Simulation summary

Within PBEsol, the Ag-Al compound AgAl (Pm, monoclinic) (+3% isotropic strain within the (001) plane) (remark: doubtful) is found to have a strain energy per atom of 13.41 meV per atom. Within SCC-DFTB (tight binding), hexagonal diamond silicon (+1% uniaxial deformation along [1-100], cell otherwise fixed) is found to have a strain energy per atom of 1.167 meV per atom and a uniaxial normal stress (compression negative) of 1.824 GPa. Hg7SeSTe5 (Cm, monoclinic) (+1.5% isotropic strain within the (001) plane) was studied in LDA, where its strain energy per atom equals 3.358 meV per atom and its average in-plane stress (tensile positive) equals 1.144 GPa. CsP4F13 (I-4, tetragonal) (-2.25% uniaxial deformation along [001]) was studied in PBE, where its strain energy per atom equals 0.424 meV per atom and its uniaxial normal stress (compression negative) equals -0.161 GPa. Within PBEsol, HgMg3S2Se2 (P3m1, trigonal) (-2% isotropic strain within the (11-20) plane) is found to have a strain energy per atom of 4.299 meV per atom and an average in-plane stress (tensile positive) of -1.303 GPa. Ge5Si3 (P3m1) (+0.8% uniaxial strain along [1-100]) was studied in GFN1-xTB (tight binding), where its strain energy per atom equals 0.490 meV per atom and its uniaxial normal stress (compression negative) equals 0.831 GPa. indium gallium aluminum phosphide (InGaAl2P4) (P-42m, tetragonal) (-3.6% uniaxial deformation along [001]) was studied in PET-OMAD-S (machine-learned potential), where its strain energy per atom equals 5.559 meV per atom and its uniaxial normal stress (compression negative) equals -2.250 GPa. Within PET-MAD-S 1.6+D3(BJ) (machine-learned potential), TiO2-II (Pbcn) (-1% biaxial strain in the (010) plane) is found to have a strain energy per atom of 2.190 meV per atom and an average in-plane stress (tensile positive) of -3.532 GPa. Within PBEsol, 2H-aluminum nitride ((0001)-plane biaxial strain: +1.5%, cell clamped out of plane) is found to have a strain energy per atom of 7.316 meV per atom and an average in-plane stress (tensile positive) of 7.238 GPa. Ga3P2Sb (I-4m2, tetragonal) (-3% isotropic strain within the (110) plane) was studied in PBE, where its strain energy per atom equals 15.49 meV per atom and its average in-plane stress (tensile positive) equals -3.696 GPa. Within SevenNet-0 (machine-learned potential), KB2C6 (Amm2) (+1.5% uniaxial strain along [010]) is found to have a strain energy per atom of 3.044 meV per atom and a uniaxial normal stress (compression negative) of 4.682 GPa. rubidium zinc arsenide (RbZn4As3) (P4/mmm, tetragonal) (+1.6% uniaxial deformation along [110], cell otherwise fixed) was studied in PBEsol, where its strain energy per atom equals 0.821 meV per atom and its uniaxial normal stress (compression negative) equals 1.009 GPa. Within r²SCAN, the W-Mo compound WMo3 (P2/m, monoclinic) (-2.4% uniaxial deformation along [001]) (remark: doubtful) is found to have a strain energy per atom of 10.64 meV per atom. Within PBEsol, HgCd3S2Se2 (P3m1) (+1% biaxial strain in the (0001) plane) is found to have a strain energy per atom of 1.268 meV per atom and an average in-plane stress (tensile positive) of 0.879 GPa. Within PBE, strontium magnesium selenide (SrMgSe2) (R-3m, rhombohedral) (-0.75% isotropic strain within the (0001) plane) is found to have a strain energy per atom of 0.876 meV per atom and an average in-plane stress (tensile positive) of -0.722 GPa. Within PBE, SnGe2SiO8 (Pmmm) (+0.75% biaxial strain in the (001) plane) is found to have a strain energy per atom of 2.040 meV per atom and an average in-plane stress (tensile positive) of 4.600 GPa. Within PBE, Ge2Si3 (R3m, rhombohedral) (+1.2% shear, axes [11-20] and [0001]) is found to have a strain energy per atom of 0.506 meV per atom and a τ of 0.625 GPa. Within PET-OMat-S (machine-learned potential), the Zr-Ti-Co-Pt compound Zr2Ti2CoPt (C2/m, monoclinic) ((100)-plane biaxial strain: +2%, cell clamped out of plane) is found to have a strain energy per atom of 12.82 meV per atom and an average in-plane stress (tensile positive) of 5.716 GPa. Sn4GeS5Se5 (P3m1, trigonal) (-3% isotropic strain within the (0001) plane) was studied in PET-OMat-S+D3(BJ) (machine-learned potential), where its strain energy per atom equals 18.41 meV per atom and its average in-plane stress (tensile positive) equals -4.327 GPa. MgZnSi2O6 (C2/c, monoclinic) (+1.5% shear, axes [100] and [010]) was studied in MACE-MPA-0+D3(BJ) (machine-learned potential), where its strain energy per atom equals 0.484 meV per atom and its τ equals 0.932 GPa. Ca3Mn2O7 (Cmcm) (-2.4% uniaxial strain along [001]) was studied in MACE-MPA-0+D3(BJ) (machine-learned potential), where its strain energy per atom equals 4.239 meV per atom and its uniaxial normal stress (compression negative) equals -5.051 GPa. Within Stillinger-Weber (force field), Cd6S3SeTe2 (P3m1, trigonal) (+0.75% uniaxial deformation along [11-20]) is found to have a strain energy per atom of 0.337 meV per atom and a uniaxial normal stress (compression negative) of 0.521 GPa. niobium nitride (Nb3N5) (Cmcm, orthorhombic) (+2.4% uniaxial deformation along [100]) was studied in CHGNet 0.3.0 (machine-learned potential), where its strain energy per atom equals 4.004 meV per atom and its uniaxial normal stress (compression negative) equals 4.128 GPa. tetragonal calcium titanate perovskite (-3% uniaxial deformation along [110]) was studied in rigid-ion Morse (force field), where its strain energy per atom equals 7.499 meV per atom and its uniaxial normal stress (compression negative) equals -7.342 GPa. SnSi6Ge7 (R3) (-0.8% biaxial strain in the (0001) plane) was studied in PBEsol, where its strain energy per atom equals 1.723 meV per atom and its average in-plane stress (tensile positive) equals -1.508 GPa. Zn2SeTe (Pm) (-1.5% biaxial strain in the (001) plane) was studied in Stillinger-Weber (force field), where its strain energy per atom equals 5.207 meV per atom and its average in-plane stress (tensile positive) equals -2.229 GPa. Within MACE-MPA-0 (machine-learned potential), InGaNSb (P3m1, trigonal) ((0001)-plane biaxial strain: -3%, cell clamped out of plane) is found to have a strain energy per atom of 15.11 meV per atom and an average in-plane stress (tensile positive) of -3.784 GPa. Within PBEsol, gamma-Zn3P2O8 (+2% uniaxial deformation along [010]) is found to have a strain energy per atom of 0.734 meV per atom and a uniaxial normal stress (compression negative) of 1.103 GPa. Within PET-OMat-S (machine-learned potential), platinum nickel silicide (PtNiSi2) (Pmc2_1, orthorhombic) ((010)-plane biaxial strain: +2%, cell clamped out of plane) is found to have a strain energy per atom of 12.50 meV per atom and an average in-plane stress (tensile positive) of 6.904 GPa. Within PET-OMAD-S (machine-learned potential), NbMoN2 (P-3m1) (+1% biaxial strain in the (11-20) plane) is found to have a strain energy per atom of 4.345 meV per atom and an average in-plane stress (tensile positive) of 6.652 GPa. Rb2Au2I5Cl (Cm, monoclinic) ((100)-plane biaxial strain: -3%, cell clamped out of plane) was studied in r²SCAN, where its strain energy per atom equals 9.736 meV per atom and its average in-plane stress (tensile positive) equals -1.414 GPa. NaLiSb2Se4 (Pmm2) (-1% uniaxial strain along [001]) was studied in PET-OMAD-S (machine-learned potential), where its strain energy per atom equals 0.249 meV per atom and its uniaxial normal stress (compression negative) equals -0.331 GPa.